DFT results

Compound	Space group	Case	Method	Remark	log10 of the equilibrium concentration of dissolved He in atoms per host atom at 100 °C	log10 of the equilibrium concentration of dissolved He in atoms per host atom at 400 °C	log10 of the equilibrium concentration of dissolved He in atoms per host atom at 800 °C
cobalt metal (Co)	P6₃/mmc	He at a vacancy trap site, FM, thermal-equilibrium vacancies, p_He = 1 bar, compound formation neglected	PBEsol on rescaled RPBE geometries	not checked against measurements	-64.2	-38.2	-26.2
dinickel silicide (Ni₂Si)	Pnma	He in an interstitial position (Heᵢ), in a 1 bar helium atmosphere, barring compound formation	r2SCAN meta-GGA	not checked against measurements	-72.3	-43.2	-29.7
iridium monosilicide (IrSi)	Pnma	He in an interstitial position (Heᵢ), in a 1 bar helium atmosphere, barring compound formation	r2SCAN+rVV10 on rescaled r2SCAN geometries	not checked against measurements	-54.4	-33.3	-23.4